We ran ωB97M-V/SMD//B3LYP-D4 on the second intermediate in the aqueous oxidation of the Si-Ge bond of Si(OH)-Ge at a corner of a ten-atom cage cut from silicon and capped with H, as on a (111) face, with Si elsewhere (a cluster model of SiGe) by H2O2 (3 further explicit waters, etchant at 1 mol/L, multistep oxidation; at this point: adduct) and found that its WBI(Si–Ge_leaving) is 0.72, its IAO partial charge of the central Si is 0.72 e and its IAO partial charge of the leaving germanium atom is -0.06 e. When the recoil ejection of RuO from the surface of initially bare Ru(10-10), then modified (added O: 13.1 per nm²) (kick along the outward normal to the group RuO as a whole with ligands that it shared with its neighbours, which has 8 Ru-Ru, 2 Ru-O and 2 O-Ru bonds to the surface and whose Ru lies 1.59 Å below the highest atom, 0.92 nm² cell at 0 K) is calculated with r²SCAN, the avg. Bader charge (bonded O neighbors, pre-kick) is -0.75 e and the avg. Bader charge (bonded Ru neighbors, pre-kick) is 0.36 e. When Hf at the Ge position neighboring N at the O position in quartz-type germanium oxide (charge +1, spin 1, about C1 symmetry, nucleus: O with 1 Ge at 1.73 Å and 1 Hf at 1.92 Å, 2.82 Å from the atom with the most spin) is calculated with HSE06, the Fermi contact hyperfine coupling a$_{iso}$ of ¹⁷O is -4.65 MHz, the uniaxial hyperfine constant b of the oxygen-17 nucleus (A∥ = a + 2b) is -2.09 MHz, the quadrupolar coupling constant χ of oxygen-17 is -4.88 MHz, the quadrupolar asymmetry parameter η$_{Q}$ is 0.14, the Voronoi atomic spin population ρ is 0.023 electrons and the net s-electron spin within the atom's projector augmented-wave sphere is 0.001 electrons. When aqueous-phase rupture of the Si-H bond of the Si model SiH(SiH$_{3}$)$_{2}$-H by OH⁻ accompanied by N(CH$_{3}$)$_{4}$⁺ (with 3 extra water molecules treated explicitly, 1 mol L⁻¹ preassembled etchant, via an associative pathway) is calculated with LC-ωPBE-D3(BJ)/SMD//B3LYP-D4 (remark: this method missed its lab check; rough, as its top isn't a saddle), the per-bond log10 TST rate (rate in s⁻¹) for 1 M preassociated etchant at T = 25 °C is -0.2. When SiH$_{3}$Cl* ⟶ SiH$_{2}$Cl* + H* on a 10.2 nm⁻² F-precovered, Si-terminated IrSi(011) surface (b < a < c) (surface cell area 1.57 nm²) is calculated with harmonic transition-state theory on RPBE//rev-vdW-DF2 (remark: the surface itself rearranges; the layer rearranges into a lower form than its reference; an adsorbed state may be short-lived; it may split as it lands; the layer has a lower arrangement that the search missed; the saddle has no imaginary mode on a rigid slab; counts from the reactant's rearranged layer; the top may be too high, as its layer is in a higher form than the reactant's; the search may have missed a lower arrangement of the layer; may include a further rebuilding of the surface; DFT didn't follow the whole path; may be too fast, as any rise to the separated fragments isn't counted; the reactant is unbound in this method, so this means little), the log10 k$_{fwd}$ (s⁻¹) at 200 °C is 7.4, the log10 k$_{fwd}$ (s⁻¹) at 300 °C is 8.1 and the log10 k$_{fwd}$ (s⁻¹) at 400 °C is 8.7. We ran binary-encounter-Bethe (BEB) theory on G0W0 levels//ωB97X-D3(BJ) on gaseous WCl5(C2H4) (name: pentachloro(ethylene)tungsten) (remark: not checked against measurements) and found that its electron-impact TICS at 10 eV is 0.107 Å², its electron-impact TICS at 12 eV is 0.870 Å², its electron-impact TICS at 15 eV is 4.35 Å², its electron-impact TICS at 20 eV is 11.2 Å², its electron-impact TICS at 30 eV is 20.2 Å² and its electron-impact TICS at 50 eV is 27.0 Å². When perovskite KTaO$_{3}$:Na (4 Na_K per 8 f.u.) (one SQS supercell, lattice and ions fully relaxed) is calculated with LDA (remark: not checked against measurements), the energy with respect to 0.5 KTaO$_{3}$ + 0.5 NaTaO$_{3}$ in their perovskite phases is 69.2 meV per formula unit. We ran PBEsol on In diffusion along the fcc Cu Σ3[1$\bar{1}$0](111) STGB (remark: the same calculation in r2SCAN missed its lab check) and found that its segregation energy relative to the most stable site in bulk Cu (negative = favourable) is 0.00 eV. When the band of the symmetric C-H stretch of CH3 bonded to Si (3 modes per cell) at the reacting site before the step O-SiMe3* + SiH2Cl2 → O-SiH2Cl* + SiMe3Cl (earlier: SiMe3(NMe2) binds at O-H and loses NMe2 as HNMe2) on Q³ α-cristobalite SiO$_{2}$(101) surface (4.9 SiOH nm⁻²) (cell area 1.6 nm²) is calculated with r2SCAN+rVV10 (remark: not checked against measurements), the absolute IR intensity A per cell (E-field perpendicular to the surface) is 2.2 km/mol. When the reaction Mo(CH2CHCH2)Cp(CO)2* → Mo(cyclo[CCHCHCHCH])(CH2CHCH2)(CO)2* + H* on Mo(321) precovered with 10.8 H per nm² (surface cell area 1.67 nm²) is calculated with rev-vdW-DF2 (remark: this method missed its lab check on clean surfaces' barriers; the barrier may be too high, as the path starts above the reactants' lowest state; the barrier may be too low, as DFT didn't follow the whole path), the energy of the activated complex relative to the reactant in the gas phase is -2.11 eV. We ran r2SCAN-D4//ωB97X-D3(BJ) on the gas-phase dissociative electron attachment e⁻ + W(CO)5(py) → W(CO)4(py)⁻ + CO (py: pyridine) (remark: not checked against measurements) and found that its thermochemical threshold at 0 K is 0.14 eV. When Lu at the Hf position neighboring a Cu interstitial in monoclinic hafnium dioxide (charge -1, spin 1/2, about C1 symmetry, nucleus: Lu with 7 O at 2.20 to 2.31 Å and 1 Cu at 2.64 Å, part of the defect, 2.64 Å from the atom with the most spin) is calculated with DD-PBE0 on HSE06 geometries (remark: this charge is never the stable one; the isotropic part lacks core polarization), the A$_{iso}$(¹⁷⁵Lu) is -2.09 MHz and the anisotropic ¹⁷⁵Lu hyperfine constant b (A∥ = a + 2b) is -0.29 MHz. We ran HSE06 on r2SCAN geometries on an O atom (bonded to 1 Ga and 3 Zn; 2.70 Å from the defect) at an O vacancy holding one H (charge -1; as H on metal; the missing O was bonded to 2 In and 2 Zn; nearest metals In at 1.7 Å, Zn at 1.9 Å, In at 2.1 Å, Zn at 2.4 Å and Ga at 3.4 Å) in amorphous phase of InGaZnO$_{4}$ (3 K/ps quench) (remark: such values missed their lab check; a learned potential made the glass; it may ionize in a larger cell; metals trap two of the electrons, and in HSE06 such forms are almost never as stable as charge +1) and found that its oxygen-17 quadrupolar coupling C_Q is -2.91 MHz. When the homogeneous gas-phase silylation step MoO$_{2}$I$_{2}$ + SiH$_{2}$Cl$_{2}$ → MoO$_{2}$(SiHCl$_{2}$)I + HI is calculated with transition-state theory with Eckart tunneling on r2SCAN-D4//ωB97X-D3(BJ) (remark: not checked against measurements), the log10(k$_{∞}$/cm³ molecule⁻¹ s⁻¹) at 100 °C is -36.7, the log10(k$_{∞}$/cm³ molecule⁻¹ s⁻¹) at 200 °C is -32.1, the log10(k$_{∞}$/cm³ molecule⁻¹ s⁻¹) at 300 °C is -29.0 and the log10(k$_{∞}$/cm³ molecule⁻¹ s⁻¹) at 400 °C is -26.9. We ran r2SCAN+rVV10 on the reaction Al-O + NH3 → Al-NH2 + H-O of one molecule with one Al-O bond in LaAlO$_{3}$ with an amorphous structure (at one 1.78 Å bond picked for a low transition state, with the attacked Al bonded to 4 O, and the leaving O to 2 Al and 2 La at angles of 99°, 109° and 136° to the bond, in the product) (remark: a learned potential made the glass; other bonds change too) and found that its net Bader charge of the aluminum atom under attack is 2.48 e, its AIM charge on the departing oxygen atom is -1.49 e, its Bader charge on the N atom of the molecule is -1.50 e and its net atomic charge of the transferred H from Bader analysis is 0.65 e. We ran PBEsol on rescaled r2SCAN geometries on interstitial F in Ti2AlN [P63/mmc] (most stable site, F next to 3 Al and 2 Ti, F taken from F2 gas) (remark: not checked against measurements) and found that its solution energy E$_{sol}$ excluding zero-point energy is -2.42 eV and its dissolution energy with r2SCAN zero-point correction is -2.40 eV. We ran r²SCAN on Ni-site Co in the Σ5 (210)/[001] symmetric tilt GB of NiAl with the CsCl structure (1.36 at/nm² of solute) (remark: not checked against measurements; the solute's site lies off the boundary plane) and found that its ΔE$_{seg}$, most stable site, referenced to the like site in bulk NiAl (negative for binding) is 0.02 eV. We ran HSE06 on Ni at the Zr position in m-zirconium oxide (μ$_{tot}$(q = -2) = 2 μB, μ$_{tot}$(q = -3) = 1 μB) (remark: such energies were too low in their lab check) and found that its E$_{abs}$ for electron photoemission to the conduction band from q = -3 (vertical) is 1.67 eV. We ran r2SCAN with a full core hole on an O atom (neighbours Zn at 2.04 Å (which has 4 O), Ga at 2.06 Å (5 O), In at 2.08 Å (6 O), Zn at 2.13 Å (5 O)) in amorphous oxide with a metal composition of In:Ga:Zn = 2:1:3 (defect-free, melt-quenched sample 6, broadened by 1 eV, energy scale aligned to the experimental peak of ZnO) (remark: such values missed their lab check; a learned potential made the glass) and found that its O K-edge absorption onset at a cross section of 0.25 Mb is 531.71 eV, its normalized first moment of the O K-edge XAS spectrum over 528–548 eV is 538.25 eV, its X-ray absorption peak energy E$_{p}$ (O K edge, 1st of 2 peaks) is 536.0 eV and its hν at the 2nd of 2 O K-edge absorption maxima is 539.5 eV. We ran r2SCAN with HSE06 band edges on Au at the Al position in Al$_{7}$BN$_{8}$ [Cm, no. 8] (chemically ordered alloy, 4b position with a first shell of 4 N at a mean radius of 1.90 Å, growth most favourable to this defect, μ − μ$_{element}$ = 0 eV for Au and -2.23 eV for Al) (remark: the host itself is unstable; the chemical potentials are unsure; not converged with the cell's size; not checked against measurements) and found that its E$_{f}$(q = +2, E$_{F}$ = E$_{VBM}$) is 3.07 eV, its E$_{f}$(q = +1, E$_{F}$ = E$_{VBM}$) is 3.60 eV, its E$_{f}$(q = 0, E$_{F}$ = E$_{VBM}$) is 5.24 eV, its E$_{f}$(q = -1, E$_{F}$ = E$_{VBM}$) is 7.64 eV, its E$_{f}$(q = -2, E$_{F}$ = E$_{VBM}$) is 10.21 eV and its formation energy with the Fermi level at midgap is 5.10 eV. When ZnEt2 adsorbed on Ge(100)-(2×1), with one SH and one H on each dimer, and every SH on the same side of the row (coverage 0.78 per nm², reacted: split into ZnC2H6S (with SH from the surface, unbound) and C2H5 (on Ge), 1 Zn-C bond opened) is calculated with r2SCAN+rVV10 (remark: not checked against measurements; other products may be lower), the reactive adsorption energy from the gas (negative if exothermic) is -1.21 eV. We ran RPBE on rescaled r2SCAN geometries on the V_Sc–Ar complex in ScAl [Pm$\bar{3}$m, no. 221] (remark: not checked against measurements) and found that its log10 of the vacancy concentration per host atom required to trap 50% of the Ar at 100 °C is -50.0, its log10 of the vacancy concentration per host atom required to trap 50% of the Ar at 400 °C is -27.9 and its log10 of the vacancy concentration per host atom required to trap 50% of the Ar at 800 °C is -17.7. When the (01$\bar{1}$2) surface of tungsten monocarbide [P$\bar{6}$m2, no. 187] (stepped WC-type slab (16.1 Å thick, 5.79 × 5.82 Å lateral cell), one of its two surfaces, W at 1.78 Å depth below the top atom) is calculated with r²SCAN (remark: r2SCAN probably overstates the clean faces' magnetism), the Bader effective charge Q is 1.36 e and the minimum W-C distance is 2.103 angstrom. When CF adsorbed on Si(100)-(2×1), with one OH and one H on each dimer, and every OH on the same side of the row (coverage 0.85 per nm², reacted: its C on 2 Si, inserted into a surface bond, and in the surface 1 Si-Si bond opened) is calculated with RPBE-D3//r2SCAN+rVV10 (remark: not checked against measurements; the surface is metastable, as it has a lower form; other products may be lower), the reactive adsorption energy from the gas (negative if exothermic) is -3.27 eV. When an As vacancy near the interface of Al2O3 on Ga-terminated GaAs(001) (1.7 Å into the GaAs from interface 1, the upper cation-terminated (001) face of GaAs against Al2O3, at a site bonded to 4 Ga) is calculated with HSE06 (remark: one site in one model; the defect moves or rebonds away from this site), the spin-only total magnetic moment of the supercell, charge state +1 is 0.00 μB and the minimum Ga–Ga distance across the vacancy (q = +1) is 2.38 angstrom. We ran PBEsol on (La + Sb)-doped rutile TiO$_{2}$ (16-f.u. cell, Ti sites substituted with 1 La and 1 Sb) (lowest-energy configuration in the search, zero-stress geometry, symmetry P1, a ≤ b along the parent rutile axes) (remark: not checked against measurements; the rutile cell is partly reconstructed; the rutile cell can't hold a distortion that may lower it; undoped rutile TiO2 comes out much too soft; includes local shifts around the defects) and found that its polar displacement parallel to a averaged over titanium sites is 0.067 angstrom, its site-averaged Ti polar displacement δ$_{b}$ is 0.006 angstrom and its mean Ti polar displacement along the c axis is 0.036 angstrom. When gaseous W((CH3)3CNH)((CH3)3CN)(N(CH3)2)2(NH2NH) is calculated with ωB97X-D3(BJ), the dipole moment μ is 1.09 D. We ran LAK on r2SCAN geometries on an In atom (bonded to 5 O and 1 H; to 6 O without the defect; 2.22 Å from the defect) at an O vacancy holding one H (charge +1; as H on metal; the missing O was bonded to 3 In and 1 Ga; nearest metals In at 2.1 Å, In at 2.3 Å, In at 2.3 Å, Ga at 2.4 Å and Ga at 3.7 Å) in amorphous oxide with a metal composition of In:Ga:Zn = 3:2:1 (remark: such values missed their lab check, which had only other elements; a learned potential made the glass) and found that its ¹¹⁵In quadrupolar coupling constant C_Q is 216 MHz. We ran r²SCAN on Na interstitial at a threading edge dislocation in carborundum [P6$_{3}$mc, no. 186] (4H form, slip vector 1/3⟨11-20⟩ on (1$\bar{1}$00), line sense along [0001], best core structure found by energy, defect repeat distance along the line 10.1 Å) (remark: this method missed its lab check in Si; the clean core has a lower form, which was corrected for; may not be converged with the cell's size; a better reconstructed core would probably bind less) and found that its defect–dislocation binding energy at E$_{F}$ = E$_{V}$ + 0.69 eV, positive for attraction is 5.35 eV and its defect–dislocation binding energy at E$_{F}$ = E$_{V}$ + 1.38 eV, positive for attraction is 6.20 eV. We ran PW6B95-D3(BJ)//ωB97X-D3(BJ) on the prereaction complex for WCl$_{5}$(g) + Si(OSiH$_{3}$)$_{3}$(g) → WCl$_{4}$(g) + SiCl(OSiH$_{3}$)$_{3}$(g) (triplet; second reactant: a molecular model of an E′ centre, which is a threefold Si with an unpaired electron; surface modeled: silica) (remark: not checked against measurements; strong spin-orbit coupling is left out) and found that its enthalpy minus the summed enthalpies of the isolated reactants, all at 298 K is -65.0 kJ mol⁻¹. We ran DD-r2SCAN on F on O's site next to a vacancy of Ga in beta-Ga2O3 [C2/m] (on the Ga site with 4 O neighbours at a mean 1.84 Å and the O site with 3 Ga neighbours at a mean 1.91 Å, net spin 3 μB at charge +1 and 2 μB at charge 0, in a metastable form at charge 0) (remark: the spin is unsure; such values missed their lab check) and found that its Franck–Condon relaxation energy in charge state +1 after a vertical transition from charge state 0 is 1.37 eV, its Huang-Rhys parameter for charge state +1, from the relaxed geometry of charge state 0 is 33, its effective phonon energy at charge +1, +1/0 configuration coordinate is 37 meV, its Franck–Condon relaxation energy in charge state 0 after a vertical transition from charge state +1 is 1.46 eV, its Huang-Rhys parameter for charge state 0, from the relaxed geometry of charge state +1 is 32 and its effective phonon energy at charge 0, +1/0 configuration coordinate is 41 meV. We ran LAK on r2SCAN geometries on an O atom (bonded to 2 Ga and 1 Zn; 3.56 Å from the defect) at an O vacancy (charge +2; the missing O was bonded to 2 Ga and 1 Zn; nearest metals Ga at 1.9 Å, Zn at 2.3 Å, Ga at 2.6 Å, Zn at 3.2 Å and Zn at 3.2 Å) in amorphous oxide with a metal composition of In:Ga:Zn = 1:2:1 (remark: such values missed their lab check; a learned potential made the glass) and found that its oxygen-17 quadrupolar coupling C_Q is 4.96 MHz.